First-principles data

(0001) face of wurtzite-structure ZnO after hydroxylation, carrying 5.6 OH bridges per nm², surface Zn atom (bonded to 3 O, and to O of the adsorbate; 1.2 Å below the adsorbate-free surface's top heavy atom) beside the adsorbed product of the step O-H* + AlMe2(OiPr) → O-AlMe(OiPr)* + CH4, at a coverage of 0.92/nm² by r2SCAN+rVV10 (remark: the slab has an unscreened polarization field; the product may have lower forms) => shortest bond length Zn-O 1.94 Å, longest bond length Zn-O 2.01 Å, bond length Zn-O (to the adsorbate) 2.06 Å
added sulfur atom in amorphous Ti35Si22N43, in one cell, at the most stable site, with nearby atoms Ti 2.44, Ti 2.48, Ti 2.51, Ti 2.56, N 2.72, Ti 2.77 Å away, without zero-point energy by r2SCAN meta-GGA (remark: not checked against measurements; the glass itself settled at a site, which makes this unsure; a most stable site has a host atom moved to another place, and a lower one may have been missed; a learned potential made the glass) => solution energy at the most stable site (per atom, from triplet S2 gas) -2.06 eV
CaF2 (Fm-3m), La on Ca's site next to a vacancy of F, in its lowest form at each charge by r2SCAN meta-GGA (remark: not checked against measurements) => relaxation volume (charge 0) 13.4 Å³, slope of the formation energy with tensile biaxial strain in the (001) plane (charge 0) -108 meV/%, slope of the formation energy with tensile strain under uniaxial stress along [110] (charge 0, minimum over orientations) -31 meV/%, slope of the formation energy with tensile strain under uniaxial stress along [110] (charge 0, maximum over orientations) -27 meV/%
MoOCl4 adsorbed on Mo(110) precovered with 14.3 Al per nm², 1.12 nm² cell by rev-vdW-DF2 (remark: it may split as it lands) => net Bader charge on the adsorbate -3.05 e, work function change on adsorption 0.68 eV, highest harmonic wavenumber of the adsorbate 502 cm-1
cubic O3Y2, F-for-O substitution, overall spin moment 0 μB when the defect charge is +1, 1 μB when it is 0 by HISS (remark: the carrier changes its orbital on the way; from an extrapolated curve; such barriers missed their lab check, and real ones can be far lower) => classical capture barrier from the configuration-coordinate curves (electron capture at charge +1) 0.11 eV, Marcus capture barrier (electron capture at charge +1) 0.11 eV
freestanding (110)-oriented film of GeO2 in the α-PbO2 structure (Pbcn, 4 cation layers thick), indexed with a = 4.3 Å, b = 5.3 Å, c = 4.8 Å, coverage of 2 H2O per 33 Å² on each surface by r2SCAN on r2SCAN+rVV10 geometries (remark: the same calculation in r2SCAN+rVV10 missed its lab check) => surface energy (mean of both faces, relative to the crystal and free H2O at 0 K) -0.43 J/m², energy change from the bare film (per H2O taken up, negative if favorable) -1.905 eV
monoclinic Ga2O3, Al–vacancy defect pair (Al_Ga–V_O), mean bond lengths 1.91 Å to the 3 Ga neighbours of the O site and 2.00 Å to the 6 O neighbours of the Ga site, net magnetization 1 μB at charge +1 and 0 μB at charge 0, metastable configuration of charge 0 by DD-r2SCAN (remark: one charge is never the lowest (negative U); the pair isn't bound at some charges; one vibration describes it poorly; the host also self-traps holes; such barriers missed their lab check, and real ones can be far lower) => classical capture barrier from the configuration-coordinate curves (hole capture at charge 0) 0.61 eV, Marcus capture barrier (hole capture at charge 0) 0.55 eV
Mo2N(001) slab (β phase, Mo/N termination) with Mo(NH3)P(PF3)3 adsorbed by optB88-vdW//rev-vdW-DF2 (remark: the same calculation in rev-vdW-DF2 missed its lab check; some starts fell apart, so it may be short-lived) => formation energy (against Mo(s), HF(g), PH3(g), NH3(g) and H2(g)) -10.58 eV
perovskite BaZrO3 with 1 Bi for Ba and 1 Na for Ba in 8 formula units, lowest arrangement found, stress-free, space group Pm by r2SCAN+rVV10 (remark: not checked against measurements) => share of O in the valence band edge 0.99, share of Zr in the conduction band edge 0.85, share of O in the conduction band edge 0.08, share of Ba in the conduction band edge 0.05
the reaction Si3H8* → SiH3SiHSiH3* + H* on Si-terminated C54-TiSi2(111) precovered with 4.4 CH3CH(CH3)O per nm², 1.36 nm² cell by rev-vdW-DF2 (remark: this method missed its lab check on clean surfaces' barriers; the layer has a lower arrangement that the search missed; the surface itself rearranges; counts from the reactant's rearranged layer; the top may be too high, as its layer is in a higher form than the reactant's; the search may have missed a lower arrangement of the layer; it binds differently on the clean surface; the clean surface's value is doubtful) => energy of the transition state less that on the clean surface, both relative to the gas 2.41 eV
4H-SiC (P63mc), B on C's site next to Ge on Si's site, 4H polytype, charge +1, spin 1, on the hexagonal site of Si and the quasi-cubic site of C, about C1 symmetry, nucleus: B with 3 Si at 1.93 to 2.00 Å and 1 Ge at 2.04 Å, part of the defect and with the most spin by HSE06 hybrid DFT (remark: the ground state is unsure; in a test radical the isotropic part was over 25% off the all-electron value) => principal ¹¹B hyperfine value (smallest in size) -12.5 MHz, principal ¹¹B hyperfine value (middle in size) 16.3 MHz, principal ¹¹B hyperfine value (largest in size) 19.6 MHz, core-polarization part of the isotropic ¹¹B hyperfine coupling -26.8 MHz
Al(CH3CH(CH2)CH3)3 adsorbed on Al-terminated RuAl(100) precovered with 11.2 F per nm², A = 1.61 nm² by rev-vdW-DF2 (remark: this method missed its lab check on clean surfaces; the surface itself rearranges; an adsorbed state may be short-lived; only a state on top of the layer, and a chemisorbed one may have been missed; the search may have missed a lower arrangement of the layer) => adsorption energy (negative if bound) -1.10 eV
monoclinic O2Zr (P21/c, monoclinic), C–Si defect pair (C_O–Si_Zr), charge +1, spin 1/2, on the O site with 4 Zr at a mean 2.21 Å, about C1 symmetry, nucleus: Zr with 7 O at 2.02 to 2.31 Å, 3.21 Å from the atom with the most spin by HSE06 hybrid DFT (remark: this charge is never the stable one; the isotropic part lacks core polarization) => axial ⁹¹Zr hyperfine coupling b (A∥ = a + 2b) -1.30 MHz
the gas-phase protolysis Sn(CH3)4 + CH3C(O)OH → Sn(CH3C(O)O)(CH3)3 + CH4 by CCSD(T)//ωB97X-D3(BJ) => reaction enthalpy at 298 K -92.6 kJ/mol
gaseous BCl(OMe), name: chloro(methoxo)boron by binary-encounter-Bethe (BEB) theory on G0W0 levels//ωB97X-D3(BJ) (remark: not checked against measurements) => electron-impact ionization rate coefficient (Maxwellian electrons, kT = 2 eV) 2.4e-16 m³/s, electron-impact ionization rate coefficient (Maxwellian electrons, kT = 3 eV) 1.9e-15 m³/s, electron-impact ionization rate coefficient (Maxwellian electrons, kT = 5 eV) 1.2e-14 m³/s, electron-impact ionization rate coefficient (Maxwellian electrons, kT = 10 eV) 6.5e-14 m³/s
bare (111)-oriented platinum surface, ordered monolayer of the phosphonic acid C11H25O3P (R-PO(OH)2 → RPO3H* + ½ H2, R = undecyl), Γ = 3.75 molecules nm⁻², 1/cell by rev-vdW-DF2 (remark: not checked against measurements) => reaction energy per molecule (from the uncoated surface and the gas, negative if favourable) -1.69 eV, reaction energy per area (from the uncoated surface and the gas, negative if favourable) -6.3 eV/nm², work function of the uncoated surface 5.99 eV
(Sc, V) co-doped monoclinic ZrO2 (P21/c) with 9.38% Sc and 9.38% V on the cation sites, zero pressure, one Zr26Sc3V3O64 SQS by HSE06 on r2SCAN+rVV10 geometries (remark: not checked against measurements) => highest filled level relative to the polar Pca21 phase's (aligned at the anions) 0.04 eV, lowest empty level relative to the polar Pca21 phase's (aligned at the anions) 0.30 eV
tetragonal ordered Ga0.5Al0.5Sb (P-4m2, tetragonal), Pd-for-Al substitution, alloy with an ordered atomic arrangement by HSE06 hybrid DFT (remark: spin-orbit coupling matters here, and is left out; may be too deep; less sure for a partly filled d or f shell) => transition level above valence band (0/-1) 0.50 eV, transition level below conduction band (0/-1) 0.60 eV
Pd at the coincidence-site-lattice interface Ru(0001)/β-Si3N4(0001), 1.58 nm² of interface per solute atom, surface cell ratio 25:3, relative rotation 30°, residual Si3N4 strain 2.6% / 2.6% by r2SCAN meta-GGA (remark: this method missed its lab check; an idealized interface, with no sites tried inside the Si3N4; the fracture surfaces are metastable) => Rice-Wang change in the work of separation per solute atom (negative if embrittling) (solute on the Ru fracture surface) -0.03 eV, change in the work of separation per area (solute on the Ru fracture surface) 0.00 J/m²
Cu (Fm-3m), cleavage through a sheet of Al on Cu sites in the (111) plane, 18.09 Al per nm² or 1 per primitive cell of the plane, neutral cell, cut between atomic planes 2.06 Å apart by r2SCAN meta-GGA (remark: not checked against measurements) => relaxed work of separation (both faces together) 2.51 J/m²
alpha-Al2O3 (R-3c, rhombohedral), Cu at an interstitial site, charge state +2, 1 unpaired electron, free-carrier scattering neglected, defect concentration 1×10²⁰ cm⁻³, directionally averaged by r2SCAN + T-matrix and Boltzmann transport (remark: this method missed its lab check on dopants that give free carriers; the defect's scattering is probably a little low; leaves out scattering by the defect's spin or reorientation) => reduction of the lattice thermal conductivity at 300 K 40 %, added thermal resistivity at 300 K 17 m K/kW
low-cristobalite SiO2(101) (single-silanol coverage: 4.9 nm⁻²), band of the Si-O stretch of OH bonded to Hf and Si (one mode per cell) at the reacting site after the step O-HfCl3* + tBuOH → O-HfCl2(OtBu)* + HCl (earlier: HfCl4 binds at O-H and loses Cl as HCl), simulation cell of 1.6 nm² by r2SCAN+rVV10 (remark: such values missed their lab check in r2SCAN+rVV10; the product may have lower forms) => harmonic wavenumber 836 cm-1, harmonic wavenumber with D in place of H 851 cm-1
rutile-phase GeO2 (space group P42/mnm) with 4.17% of the Ge atoms replaced by Si (1.5×10²¹ cm⁻³), neutral dopants in a periodic supercell, undoped r2SCAN lattice parameters, without SOC by HSE06 on r2SCAN geometries (remark: not checked against measurements) => shift of the valence band edge on doping (aligned at the host's cores) 0.032 eV, spectral weight kept by the valence band edge 99 %, share of the valence band edge on Si 0.0 %, shift of the conduction band edge on doping (aligned at the host's cores) 0.029 eV, spectral weight kept by the conduction band edge 100 %, share of the conduction band edge on Si 1.1 %
wurtzite GaN co-doped with Ca (8.33% of cation sites) and Zr (8.33% of cation sites), (0001) film, in-plane biaxial strain 0%, a single quasi-random Ga40Ca4Zr4N48 configuration by r2SCAN+rVV10 => mean Bader charge of N -1.69 e